amorphous Al₂O₃ surface bearing 7.2 OH groups per nm², reaction O-H* + AlMe2(OiPr) → O-AlMe2* + iPrOH (AlMe2(OiPr) = isopropoxodimethylaluminium) at a full inhibitor layer of acetic acid (bound by AcOH + OH* → C2H3O2* + H2O; 5.4 per nm²), less one molecule per cell,, at a gas pressure of 10 Pa, in a 1.11 nm² simulation cell; transition-state theory on rev-vdW-DF2//r2SCAN+rVV10 (remark: not checked against measurements; one patch of a glass that a learned potential made; the reference layer relaxed to a lower form; the slab has a lower form; with estimated vibrations); log10 of the net turnover frequency in s⁻¹ at 150 °C, neglecting competing reactions: -8.6; log10 of the net turnover frequency in s⁻¹ at 250 °C, neglecting competing reactions: -7.7; log10 of the net turnover frequency in s⁻¹ at 350 °C, neglecting competing reactions: -7.2
amorphous SiO₂ surface bearing 4.1 OH groups per nm², reaction O-[C3H9Si]* + AlEt3 → O-AlEt2* + [C3H9Si]Et (AlEt3 = triethylaluminium) at a full inhibitor layer of (dimethylamino)trimethylsilane (bound by SiMe3(NMe2) + H* → SiC3H9* + C2H7N; 2.8 per nm²), at a gas pressure of 10 Pa, in a 1.45 nm² simulation cell; transition-state theory on optB88-vdW//r2SCAN+rVV10 (remark: not checked against measurements; one patch of a glass that a learned potential made; the slab has a lower form; with estimated vibrations); log10 of the net turnover frequency in s⁻¹ at 150 °C, neglecting competing reactions: -16.9; log10 of the net turnover frequency in s⁻¹ at 250 °C, neglecting competing reactions: -14.4; log10 of the net turnover frequency in s⁻¹ at 350 °C, neglecting competing reactions: -12.6
bare W(110), reaction CoCp(CO)2 → Co(C5H5)(CO)* + CO* (CoCp(CO)2 = dicarbonyl(cyclopentadienyl)cobalt), 1.13 nm² cell, gas at 10 Pa; transition-state theory on optB88-vdW//r2SCAN+rVV10 (remark: r2SCAN+rVV10 missed its lab check on sticking probabilities; an upper limit; no saddle was found; the adsorbed molecule has a nearly broken bond); log10 of the net turnover frequency in s⁻¹ at 150 °C, neglecting competing reactions: 4.3; log10 of the net turnover frequency in s⁻¹ at 250 °C, neglecting competing reactions: 4.2; log10 of the net turnover frequency in s⁻¹ at 350 °C, neglecting competing reactions: 4.2; log10 of the net turnover frequency in s⁻¹ at 450 °C, neglecting competing reactions: 4.2
amorphous HfO₂ surface bearing 6.7 OH groups per nm², reaction O-H* + HfCl4 → O-HfCl3* + HCl at a full inhibitor layer of (dimethylamino)trimethylsilane (bound by SiMe3(NMe2) + H* → SiC3H9* + C2H7N; 2.5 per nm²), less one molecule per cell,, at a gas pressure of 10 Pa, in a 1.19 nm² simulation cell; transition-state theory on r2SCAN+rVV10 (remark: not checked against measurements; from a constrained structure, not a true saddle; one patch of a glass that a learned potential made; other bonds change too; the products lie above the transition state; with estimated vibrations); log10 of the net turnover frequency in s⁻¹ at 150 °C, neglecting competing reactions: -4.1; log10 of the net turnover frequency in s⁻¹ at 250 °C, neglecting competing reactions: -0.8; log10 of the net turnover frequency in s⁻¹ at 350 °C, neglecting competing reactions: 1.5
bare copper(111), reaction Hf(NEtMe)4 → C12H31HfN4* + H* (by C-H scission; Hf(NEtMe)4 = tetrakis(ethylmethylamido)hafnium) at a full inhibitor layer of butanethiol (bound by BuSH → C4H9S* + ½ H2; 6.1 per nm²), at a gas pressure of 10 Pa, in a 1.48 nm² simulation cell; transition-state theory on rev-vdW-DF2//r2SCAN+rVV10 (remark: not checked against measurements; a surface atom is drawn up, over an unknown barrier; from a constrained structure, not a true saddle; the final products' energy is unknown; with estimated vibrations); log10 of the net turnover frequency in s⁻¹ at 150 °C, neglecting competing reactions: -37.5; log10 of the net turnover frequency in s⁻¹ at 250 °C, neglecting competing reactions: -31.2; log10 of the net turnover frequency in s⁻¹ at 350 °C, neglecting competing reactions: -26.8
non-crystalline Si₃N₄ with 4.3 surface NH₂ and 4.3 surface NH per square nanometer, reaction [C4H10N]H* + RuO4 → [C4H10N]ORuO2(OH)* at a full inhibitor layer of butylamine (bound by BuNH2 → C4H11N*; 1.7 per nm²), less one molecule per cell,, at a gas pressure of 10 Pa, in a 1.16 nm² simulation cell; transition-state theory on HSE06-D3(BJ)//r2SCAN+rVV10 (remark: not checked against measurements; a higher saddle may lie on the way; a lower path may exist; an unconfirmed saddle; its edge-sharing tetrahedra may be unusually reactive; one patch of a glass that a learned potential made; the adsorbed precursor is ionized, so this holds only at about one per cell; the slab has a lower form; with estimated vibrations); log10 of the net turnover frequency in s⁻¹ at 150 °C, neglecting competing reactions: -0.5; log10 of the net turnover frequency in s⁻¹ at 250 °C, neglecting competing reactions: -0.4; log10 of the net turnover frequency in s⁻¹ at 350 °C, neglecting competing reactions: -0.4
bare Ru(0001), reaction RuCpEt(CO)2 → C9H9O2Ru* + H* (by C-H scission; RuCpEt(CO)2 = dicarbonyl(cyclopentadienyl)(ethyl)ruthenium) at a full inhibitor layer of acetic acid (bound by AcOH → C2H3O2* + ½ H2; 7.6 per nm²), less one molecule per cell,, 1.57 nm² cell, gas at 10 Pa; transition-state theory on r2SCAN+rVV10 (remark: not checked against measurements; a by-product's leaving isn't counted; a product has no bond to the surface, and might desorb; assumes that the H is carried off; other bonds change too; with estimated vibrations); log10 of the net turnover frequency in s⁻¹ at 150 °C, neglecting competing reactions: -9.4; log10 of the net turnover frequency in s⁻¹ at 250 °C, neglecting competing reactions: -8.2; log10 of the net turnover frequency in s⁻¹ at 350 °C, neglecting competing reactions: -7.4
amorphous TiO₂ surface bearing 4.1 OH groups per nm², reaction [C2H3O2]* + Ru(tmm)(CO)3 → [C2H3O2]Ru(tmm)(CO)2* + CO (Ru(tmm)(CO)3 = tricarbonyl(trimethylenemethane)ruthenium) at a full inhibitor layer of acetic acid (bound by AcOH + OH* → C2H3O2* + H2O; 4.1 per nm²), less one molecule per cell,, at a gas pressure of 10 Pa, in a 1.46 nm² simulation cell; transition-state theory on rev-vdW-DF2//r2SCAN+rVV10 (remark: not checked against measurements; an unconfirmed saddle; one patch of a glass that a learned potential made; with estimated vibrations); log10 of the net turnover frequency in s⁻¹ at 150 °C, neglecting competing reactions: -17.2; log10 of the net turnover frequency in s⁻¹ at 250 °C, neglecting competing reactions: -14.2; log10 of the net turnover frequency in s⁻¹ at 350 °C, neglecting competing reactions: -12.1
bare (100) face of TiN, reaction Ru(EtCp)2 → C14H17Ru* + H* (by C-H scission, on the surface's metal atoms; Ru(EtCp)2 = bis(ethylcyclopentadienyl)ruthenium) at a full inhibitor layer of butylamine (bound by BuNH2 → C4H10N* + ½ H2; 5.6 per nm²), at a gas pressure of 10 Pa, in a 1.78 nm² simulation cell; transition-state theory on r2SCAN+rVV10 (remark: not checked against measurements; a higher saddle may lie on the way; assumes that the H is carried off; from a constrained structure, not a true saddle; its electronic state is in doubt; other bonds change too; with estimated vibrations); log10 of the net turnover frequency in s⁻¹ at 150 °C, neglecting competing reactions: -27.3; log10 of the net turnover frequency in s⁻¹ at 250 °C, neglecting competing reactions: -22.3; log10 of the net turnover frequency in s⁻¹ at 350 °C, neglecting competing reactions: -18.8
bare Mo(110), reaction MoCl5 → MoCl4* + Cl* at a full inhibitor layer of 1-hexyne (bound by BuCCH → C6H9* + ½ H2; 5.9 per nm²), 1.54 nm² cell, gas at 10 Pa; transition-state theory on optB88-vdW//r2SCAN+rVV10 (remark: not checked against measurements; a structure isn't fully relaxed; from a constrained structure, not a true saddle; the adsorbed precursor is ionized, so this holds only at about one per cell; the final products' energy is unknown; the top may be a constrained point on the way into the layer; with estimated vibrations); log10 of the net turnover frequency in s⁻¹ at 250 °C, neglecting competing reactions: -27.9; log10 of the net turnover frequency in s⁻¹ at 400 °C, neglecting competing reactions: -22.0; log10 of the net turnover frequency in s⁻¹ at 550 °C, neglecting competing reactions: -18.1